ZnFe2MnN (space group No. 123); r2SCAN+rVV10; net magnetic moment μ 1.62 μB per atom
Al4Cr (space group No. 87), (110) surface, 9.1-Å-thick slab; HISS; net magnetic moment μ 0.75 μB per atom
TiMn2S4 (space group No. 8), (010) surface, 4.8-Å-thick slab; HSE06; net magnetic moment μ 0.86 μB per atom
AlMn2Si (space group No. 139), (100) surface, 5.6-Å-thick slab; r2SCAN; net magnetic moment μ 1.58 μB per atom
AlNi5 (space group No. 189), (10-10) surface, 14.9-Å-thick slab; LDA; net magnetic moment μ 0.19 μB per atom
NaLi2CrO4 (space group I-42m), (100) surface, 7.5 Å film; HSE06; net magnetic moment μ 0.12 μB per atom
Fe4RhPd4 (space group I4/mmm), (110) surface, 11.2 Å film; PBEsol; net magnetic moment μ 1.56 μB per atom
Fe2PtNi4 (space group Cm), (010) surface, 6.4 Å film; r2SCAN+rVV10; net magnetic moment μ 1.39 μB per atom
RuTlF6 (space group R-3m), (11-20) surface, 15.5 Å film; PBEsol; net magnetic moment μ 0.38 μB per atom
Ga2MnMg6, thin (10-10)-oriented layer, ≈14-Å-thick layer with the outermost Ga substituted by Sn, indices in the ordered crystal's lattice basis; PBEsol; net magnetic moment μ 0.33 μB per atom
ReMo4S9Te (space group No. 8), two-dimensional crystal, 1-layer slab; r2SCAN; net magnetic moment μ 0.03 μB per atom
RuMgO4, thin (001)-oriented layer, ~8 Å thick ({101} of the parent tetragonal lattice), outermost O replaced by Se; r2SCAN (remark: doubtful: the cells may be in different spin or electronic states, so their differences needn't come from the stated change); net magnetic moment μ 0.25 μB per atom